Simulation summary

OFR2 gives AlRhRuNb in P4mm, #99 a density of states within about 0.2 eV of the Fermi energy of 0.633 states/eV per atom and a Fermi velocity averaged over the Fermi surface of 4.131 10⁵ m/s. AM05 predicts that SnGe$_{2}$SiSe$_{8}$ in P-4, #81 has a calculated band gap E$_{g}$ of 1.45 eV. MS1 gives MgHg$_{3}$S$_{4}$ in P-43m, #215 a hole effective mass m$_{h}$* harmonically averaged over directions of 0.252 m₀. PET-MAD-S 1.6 (machine-learned potential) predicts that AlZr$_{2}$Sc in I4/mmm, #139 has an elastic tensor component C$_{44}$ of 48.03 GPa, a Poisson's ratio (Hill) of 0.334, a polycrystalline longitudinal elastic wave velocity v$_{l}$ of 4.760 km s⁻¹, an aggregate shear-wave velocity V$_{S}$ of 2.376 km s⁻¹ and a Debye temperature from elastic constants of 286.2 K. PET-OMat-S (machine-learned potential) gives Rh$_{3}$TiSc$_{2}$ in P4/mmm, #123 a minimum optical phonon frequency ω$_{min}$ at the Γ point (imaginary modes negative) of 85.21 cm⁻¹. PET-OMAD-S (machine-learned potential) gives ZnNb$_{2}$Zr$_{2}$ in I4/mmm, #139 a heat of formation of -0.11 eV/atom. SevenNet-l3i5 (machine-learned potential) gives CaLiZrIn in F-43m a volume per atom of 24.3 Å³/atom. BEEF-vdW predicts that Ge$_{2}$Y$_{2}$S$_{5}$ in P-3m1, #164 has a heat of formation of -1.27 eV/atom. DFT-r2SCAN gives NaIn2Cl3 in C2/m an average electronic part of the relative permittivity of 4.496 and a polarization-averaged long-wavelength refractive index of 2.120. TM predicts that bismuth oxytelluride in I4/mmm, #139 (uniaxial strain ε = +1% along [001]) has a volume per atom of 20.1 Å³/atom. DFT-PBEsol gives IrNaCs$_{2}$Cl$_{6}$ in Fm-3m, #225 a static dielectric constant ε$_{0}$ of 7.0. HSE12 gives PbFeO3 in Pm-3m a magnetic moment per atom of 0.80 μB per atom. MACE-MPA-0+D3(BJ) (machine-learned potential) gives TiZnAg$_{2}$S$_{3}$Te in Cm, #8 a minimum optical phonon frequency ω$_{min}$ at the Γ point (imaginary modes negative) of 47.66 cm⁻¹. DFT (LDA) gives ScNi3B2 in P6/mmm a density of states within about 0.4 eV of the Fermi energy of 0.602 states/eV per atom. PBEsol+D3 gives lithium oxide in Pnma, #62 (uniaxial strain ε = +1.6% along [100]) a calculated minimum direct energy gap of 5.686 eV. DFT-HSE06 gives AlHg$_{2}$CuS$_{4}$ in I-42m, #121 a calculated band gap E$_{g}$ of 1.48 eV. DFT (LDA) predicts that Y$_{2}$B in R-3m, #166 (remark: without LO-TO splitting) has an ω$_{max}$(Γ) of 448 cm⁻¹. optB88-vdW gives GeSi4C4Sn in I-4 (+0.75% uniaxial strain along [001]) a calculated minimum direct energy gap of 1.272 eV. DFT-r2SCAN gives CuSrBr$_{4}$ in I4/mcm, #140 a minimum optical phonon frequency ω$_{min}$ at the Γ point (imaginary modes negative) of 33.43 cm⁻¹. DFT (LDA) predicts that WTaSe$_{3}$S in Pm, #6 (remark: doubtful: it includes the strain energy of another functional's geometry) has a heat of formation of -0.80 eV/atom. DFT-r2SCAN predicts that GaYN$_{2}$ in I-42d, #122 has a hole effective mass m$_{h}$* harmonically averaged over directions of 1.092 m₀. PET-OMAD-S (machine-learned potential) predicts that MgScS2 in R-3m has an elastic tensor component C$_{44}$ of 64.56 GPa, a Poisson's ratio (Hill) of 0.261, a polycrystalline longitudinal elastic wave velocity v$_{l}$ of 6.928 km s⁻¹, an aggregate shear-wave velocity V$_{S}$ of 3.940 km s⁻¹ and a Debye temperature from elastic constants of 504.6 K. DFT-r2SCAN predicts that Au$_{3}$Ta in Pmmm, #47 has a density of 18.35 g/cm^3, an average nearest-neighbour interatomic distance of 2.859 Å, a cell length a of 2.922 Å, a cell length b of 3.876 Å, a lattice parameter c of 6.168 Å and a smallest separation between any gold atom and another atom of 2.842 Å. PBEsol+D3 predicts that disilicon dinitride oxide in Cmc2$_{1}$, #36 (uniaxial strain ε = -0.5% along [001]) has a calculated band gap E$_{g}$ of 5.25 eV.